First-principles data

With DFT-PBE, we obtain for trigonal ordered Si0.5Ge0.25Sn0.25 in P3m1, trigonal (-3% isotropic strain within the (0001) plane) a lattice constant a of 3.990 Å, a lattice constant c of 6.871 Å, a density of 4.340 g/cm³, a mean distance to the nearest neighbour of 2.453 Å, a shortest distance from Ge to its first shell of neighbours of 2.426 Å and a longest distance from Ge to its first shell of neighbours of 2.437 Å. With rev-vdW-DF2, we obtain for HfZr3O8 in Pmmm a theoretical band gap of 3.4 eV. With HSE06@PBE, we obtain for a nanosheet of SnSe (in-plane εxx = εyy = +4.8%) a theoretical band gap of 1.7 eV. With MACE-MPA-0 (machine-learned potential), we obtain for KAlTe2 in I4/mcm (+1% biaxial strain in the (001) plane) a volume of 34 Å³/atom.